{"formula": "reaction Rh(cod)(Cp)* → Rh(cyclo[CH2CH2CHCHCH2CHCHCH])(Cp)* + H* on Rh(111)", "case": "cod: 1,5-cyclooctadiene", "xc": "r2SCAN+rVV10//rev-vdW-DF2", "remark": "the same calculation in rev-vdW-DF2 missed its lab check; the slab's lower magnetic state isn't used", "reaction barrier measured from the adsorbed reactant [eV]": 0.88, "TS energy vs. gas-phase reactant [eV]": -1.05}
{"formula": "surface reaction BHF₂_ads → BF₂_ads + H_ads on single-crystal Mo(321)", "xc": "rev-vdW-DF2", "remark": "this method missed its lab check", "reaction barrier measured from the adsorbed reactant [eV]": 0.21, "TS energy vs. gas-phase reactant [eV]": -0.98}